Computed values

## PbCdZn2Se4 (I-4), (100) surface, 15.3 Å film
HSE06 hybrid DFT results
surface energy: 0.27 J/m2

## Ti4FeNi (P4/mmm), (110) face, 8.4 Å thin film
PET-OMat-S (machine-learned potential) results
surface energy: 1.82 J/m2

## CdZn3S2Se2 (Cm), (010) face, 7.9 Å thin film
HSE06 hybrid DFT results
surface energy: 0.37 J/m2

## MgSc2Pd3 (P4/mmm), (110) face, 9.3 Å thin film
r²SCAN+rVV10 results
surface energy: 1.45 J/m2

## MgW4Ir5 (P4/mmm), (110) face, 7.9 Å thin film
rev-vdW-DF2 results
remark: doubtful: it includes the strain energy of another functional's geometry
surface energy: 3.40 J/m2

## Fe4ZnGa (C2/m), (010) surface, 4.0 Å film
GGA-PBEsol results
surface energy: 2.27 J/m2

## La2Au (Pnma), (001) face, 9.4 Å thin film
GGA-PBEsol results
surface energy: 0.89 J/m2

## BaSbAs (P2_1/m), (010) face, 6.4 Å thin film
HISS results
remark: doubtful: it includes the strain energy of another functional's geometry
surface energy: 0.62 J/m2

## Cu2SnSSe2 (Cmc21), (110) surface, 5.9 Å film
GGA-PBEsol results
surface energy: 0.35 J/m2

## Bi3InSe6 (Cmc21), (100) surface, 11.5 Å film
HSE06 hybrid DFT results
surface energy: 0.16 J/m2

## V7W2Mo2 (C2/m), (001) face, 5.7 Å thin film
optPBE-vdW results
remark: doubtful: it includes the strain energy of another functional's geometry
surface energy: 2.98 J/m2

## Y3RuAl3Sn2 (P-62m), (10-10) face, 12.4 Å thin film
r²SCAN+SOC results
remark: doubtful: it includes the strain energy of another functional's geometry
surface energy: 1.15 J/m2